First-principles data

W(110) in contact with Al2O3(0001) (corundum structure)
functional: r2SCAN+rVV10 with HSE06 band edges
n-SBH: 4.87 eV
expt.: W on Al2O3: Schottky barrier for electrons = 3.9 eV (film, STM hot-electron injection)

α-Pt2Si(100)/tetragonal Zr3GeO8(103) contact
functional: r2SCAN+rVV10 with HSE06 band edges
remark: this method failed a lab check: a barrier's change between two metals on one substrate
n-SBH: 2.44 eV
p-SBH: 3.28 eV

Fm-3m ErAs(100) on Pnma Sb2Se3(100)
functional: r2SCAN+rVV10 with HSE06 band edges
remark: this method failed a lab check: a barrier's change between two metals on one substrate; 4f levels left out
n-SBH: 0.179 eV
p-SBH: 1.16 eV

Cr(100)/ML PtSe2 contact
functional: r2SCAN+rVV10 with HSE06 band edges
remark: the sheet didn't stay whole; this method failed a lab check: a barrier's change between two contacts, against spectra
n-SBH: 2.14 eV
p-SBH: -0.399 eV

cubic Ca(110)/cubic ZnSe(110) contact
functional: r2SCAN+rVV10 with HSE06 band edges
remark: this method failed a lab check: a barrier's change between two metals on one substrate
n-SBH: 0.452 eV
p-SBH: 1.89 eV

Cmcm ZrSi(010) on R-3m CuAlO2(01-12)
functional: r2SCAN+rVV10 with HSE06 band edges
remark: this method failed a lab check: a barrier's change between two metals on one substrate
n-SBH: 1.91 eV
p-SBH: 1.58 eV

fcc Pd(100)/cubic BaO(100) contact
functional: r2SCAN+rVV10 with HSE06 band edges
remark: this method failed a lab check: a barrier's change between two metals on one substrate
n-SBH: 1.26 eV
p-SBH: 1.96 eV

fcc Ni(111)/rhombohedral Al2O3(0001) contact
functional: r2SCAN+rVV10 with HSE06 band edges
remark: this method failed a lab check: a barrier's change between two metals on one substrate
n-SBH: 5.42 eV
p-SBH: 2.77 eV
expt.: Ni on Al2O3 (amorphous): Schottky barrier for electrons = 3.5 eV (ALD film on (100) Si, not crystallized, internal photoemission)

Pm-3m ZrRu(100) on Pmn21 Cu3PSe4(110)
functional: r2SCAN+rVV10 with HSE06 band edges
remark: this method failed a lab check: a barrier's change between two metals on one substrate
n-SBH: 0.305 eV
p-SBH: 0.767 eV

Immm Ti3B4(001) on F-43m YNiBi(110)
functional: r2SCAN+rVV10 with HSE06 band edges
remark: this method failed a lab check: a barrier's change between two metals on one substrate
n-SBH: 0.223 eV
p-SBH: -0.00390 eV

bcc Ta(110)/cubic K2O(111) contact
functional: r2SCAN+rVV10 with HSE06 band edges
remark: this method failed a lab check: a barrier's change between two metals on one substrate
n-SBH: 2.56 eV
p-SBH: 0.651 eV

cubic TiN(100)/monoclinic Li3TaO4(001) contact
functional: r2SCAN+rVV10 with HSE06 band edges
remark: this method failed a lab check: a barrier's change between two metals on one substrate
n-SBH: 1.42 eV
p-SBH: 4.74 eV

I4/mcm Mo5Ge3(101) on C2/c Ta2O5(100)
functional: r2SCAN+rVV10 with HSE06 band edges
remark: this method failed a lab check: a barrier's change between two metals on one substrate
n-SBH: 0.730 eV
p-SBH: 3.96 eV

Fm-3m Pt(110) on P21/c Ca3WO6(010)
functional: r2SCAN+rVV10 with HSE06 band edges
remark: this method failed a lab check: a barrier's change between two metals on one substrate
n-SBH: 1.66 eV
p-SBH: 2.96 eV

film of Bi on GaAs(110)
functional: r2SCAN with HSE06 band edges
remark: this method failed a lab check: a barrier's change between two contacts on one III–V crystal; this method failed a lab check: a barrier's change between two nitrides or other such compounds on Si or Ge
n-SBH: 0.737 eV
p-SBH: 0.489 eV
expt.: Bi on GaAs: Schottky barrier for electrons = 0.89 eV (300 K), Schottky barrier for holes = 0.61 eV (single crystal, (100) face, p-type, I-V)

film of ZrSi on Ge(110)
functional: r2SCAN with HSE06 band edges
n-SBH: 0.458 eV
p-SBH: 0.195 eV

TiSi2(111) (Fddd)/tetragonal SnO2(110) contact
functional: r2SCAN+rVV10 with HSE06 band edges
remark: this method failed a lab check: a barrier's change between two metals on one substrate
n-SBH: -0.253 eV
p-SBH: 3.11 eV

film of Zr on GaP(110)
functional: r2SCAN with HSE06 band edges
remark: this method failed a lab check: a barrier's change between two contacts on one III–V crystal; this method failed a lab check: a barrier's change between two nitrides or other such compounds on Si or Ge
n-SBH: 1.18 eV
p-SBH: 1.06 eV

CrB-type NiB(111)/cubic AlP(110) contact
functional: r2SCAN+rVV10 with HSE06 band edges
remark: this method failed a lab check: a barrier's change between two metals on one substrate
n-SBH: 0.570 eV
p-SBH: 1.69 eV

cubic TiC(100)/cubic antiperovskite Ca3PN(100) contact, coincidence cell 2
functional: r2SCAN+rVV10 with HSE06 band edges
remark: this method failed a lab check: a barrier's change between two metals on one substrate
n-SBH: 1.44 eV
p-SBH: 0.181 eV

rock-salt ThP(100)/rhombohedral AlF3(11-20) contact
functional: r2SCAN+rVV10 with HSE06 band edges
remark: this method failed a lab check: a barrier's change between two metals on one substrate
n-SBH: 1.91 eV
p-SBH: 8.84 eV

film of Er0.5Ta0.5O1.71N0.19 on 4H-SiC
functional: r2SCAN with hybrid band edges
remark: a learned potential made the glass; this method failed a lab check: barrier for electrons; 4f levels left out
conduction band offset (CBO, Er0.5Ta0.5O1.71N0.19 relative to 4H-SiC): 0.118 eV

tetragonal Ta2B(101)/orthorhombic Sr2Ta2O7(010) contact
functional: r2SCAN+rVV10 with HSE06 band edges
remark: this method failed a lab check: a barrier's change between two metals on one substrate
n-SBH: 0.0184 eV
p-SBH: 4.34 eV

Cmcm V2B3(010) on P42/mnm TiO2(100)
functional: r2SCAN+rVV10 with HSE06 band edges
remark: this method failed a lab check: a barrier's change between two metals on one substrate
n-SBH: 0.480 eV
p-SBH: 2.90 eV

Fm-3m Ag(110) on R-3m LaSb5O12(10-14)
functional: r2SCAN+rVV10 with HSE06 band edges
remark: this method failed a lab check: a barrier's change between two metals on one substrate
n-SBH: 1.59 eV
p-SBH: 3.12 eV

fcc Pd(100)/rock-salt MgO(100) contact
functional: r2SCAN+rVV10 with HSE06 band edges
remark: this method failed a lab check: a barrier's change between two metals on one substrate
n-SBH: 3.92 eV
p-SBH: 2.78 eV

Au(001) on CaF2(110) (fluorite structure)
functional: r2SCAN+rVV10 with HSE06 band edges
n-SBH: 5.38 eV

film of Sc0.6B0.4O1.5 on GaN
functional: r2SCAN with hybrid band edges
remark: a learned potential made the glass; this method failed a lab check: barrier for electrons
conduction band offset (CBO, Sc0.6B0.4O1.5 relative to GaN): 2.87 eV

film of Ni2Ge on Si(001)
functional: r2SCAN with HSE06 band edges
n-SBH: 0.530 eV
p-SBH: 0.589 eV

film of Zn0.8Si0.2O1.2 on GaN
functional: r2SCAN with hybrid band edges
remark: a learned potential made the glass; this method failed a lab check: barrier for electrons
conduction band offset (CBO, Zn0.8Si0.2O1.2 relative to GaN): 0.420 eV

C40 NbGe2(10-10)/tetragonal BaTiO3(110) contact
functional: r2SCAN+rVV10 with HSE06 band edges
remark: this method failed a lab check: a barrier's change between two metals on one substrate
n-SBH: 0.0303 eV
p-SBH: 3.25 eV

F-43m NiMnSb(100) on P41212 TeO2(101)
functional: r2SCAN+rVV10 with HSE06 band edges
remark: this method failed a lab check: a barrier's change between two metals on one substrate
n-SBH: 1.86 eV
p-SBH: 2.27 eV